Compound & Space group & System & Theory & Remark & Result \\
\hline
amorphous phase of InGaZnO$_{4}$ (3 K/ps quench) & - & H that isn't a hydroxyl's at interstitial H (charge 0; with a neutral H atom or a hole on O) & HSE06 on r2SCAN geometries & a learned potential made the glass; such forms are almost never the stable ones; most sites ionize in HSE06 & ⟨a$_{iso}$(¹H)⟩ over 13 sites 971 MHz; lowest of 13 site values of the isotropic ¹H hyperfine parameter 767 MHz; isotropic ¹H HFCC (max. of 13 sites) 1210 MHz; standard deviation (1σ) of the ¹H isotropic hyperfine coupling constant over 13 sites 134 MHz; isotropic ¹H hyperfine coupling (mean over the 3 sites where it's bonded to 1 Ga and 1 Zn) 968 MHz; isotropic ¹H hyperfine coupling (mean over the 3 sites where it's bonded to 1 Zn) 1036 MHz \\
methylated amorphous SiO$_{2}$ with 2.8 × 10¹⁴ Si-CH$_{3}$/cm² and 1.4 × 10¹⁴ OH/cm² (SiOCH model) & - & diethyl disulfide adsorbed, lateral cell area 1.45 nm², under 10 Pa of gas & transition-state theory on HSE06-D3(BJ)//r2SCAN+rVV10 & not checked against measurements; one patch of a glass that a learned potential made; the slab may have a lower form & common logarithm of the fraction of sites occupied by the intact molecule at equilibrium at 250 °C, disregarding reactions -5.4 \\
polar orthorhombic Hf$_{0.5}$Zr$_{0.5}$O$_{2}$ (space group Pca2_1) with 12.5% of the cations replaced by Sc and 12.5% by Ta & - & zero pressure, single Hf$_{12}$Zr$_{12}$Sc$_{4}$Ta$_{4}$O$_{64}$ SQS realization, uniform (no nucleation or domain walls) switching through the tetragonal phase & HSE06 on r2SCAN+rVV10 geometries & not checked against measurements & transition-state energy for polarization switching, relative to the initial polar state 65.1 meV per formula unit \\
CHCCH* fragmentation step giving CHC* + CH* on an Ru(10$\bar{1}$1) slab & - & - & r2SCAN+rVV10//rev-vdW-DF2 & not checked against measurements & reaction energy with each species adsorbed separately -0.88 eV \\
clean Mo(110) & - & O atom (in ClMoO; bonded to Mo, and to 3 Mo of the surface) of reacted MoOCl4 (split into ClMoO (on Mo) and 3 × Cl (on Mo)), adsorbate coverage of 0.89 per nm² & PBEsol ΔSCF on r2SCAN+rVV10 geometries & not checked against measurements; other products may be lower & O 1s CLS vs. Mo-bonded O in gas-phase MoOCl$_{4}$ (WF of the adsorbate-free surface added) -3.28 eV \\
silicon & - & interstitial Zr, net spin moment: 2 μB for charge +2, 3 μB for charge +1 & HISS & the spin is unsure; such values missed their lab check & E$_{em}$ for electron capture at q = +2 (vertical, if radiative) 0.88 eV; vertical photoionisation energy for electron release from charge state +1 1.05 eV; vertical emission energy for radiative capture of a hole by the defect in charge state +1 0.37 eV; vertical valence-band-to-defect transition energy, initial charge +2 0.53 eV \\
β-Ga2O3 & C2/m & vacancy on O's site, fourfold O site, charge +2, no free-carrier scattering, 1e20 defects/cm³, averaged over directions & PBEsol (partly with r2SCAN force constants) + T-matrix and Boltzmann transport & the same calculation in r2SCAN missed its lab check on dopants that give free carriers; the defect's scattering is probably a little low; probably a little high, from the phonon mesh; a lower structure may have been missed; this charge state may not be the stable one & κ$_{L}$ reduction at 300 K 18 %; additional thermal resistivity at 300 K 13 m K/kW \\
single ruthenium adatom on the (110) surface of tungsten with half a monolayer of oxygen ordered (2×1) in threefold hollow sites & - & - & r2SCAN+rVV10 & this method missed its lab check on barriers; the adatom is metastable, as it's lower once it enters or rearranges the surface & activation energy for adatom hopping along the easiest direction 1.088 eV \\
V_N near the Al$_{2}$O$_{3}$/GaN(0001) interface & - & d = 1.5 Å into GaN, interface 1: Ga-polar GaN(0001)/Al$_{2}$O$_{3}$ & DFT-r2SCAN & one site in one model; a metastable level in HSE06; the defect moves or rebonds away from this site; includes a wider rearrangement of the stack; the same calculation in HSE06 missed its lab check & E$_{t}$ − E$_{v}$ (+3/+2), GaN 1.34 eV; E$_{t}$ − E$_{v}$ (+2/+1), GaN 0.40 eV \\
monoclinic HfO2 & P21/c & Sn on Hf's site, charge 0, atom: O with 1 Sn at 2.11 Å and 3 Hf at 2.18 to 2.28 Å, 2.1 Å from the defect & DFT-r2SCAN & - & QTAIM atomic charge of O in the ground state -1.33 e; O Bader charge variation ΔQ with respect to the perfect lattice 0.02 e \\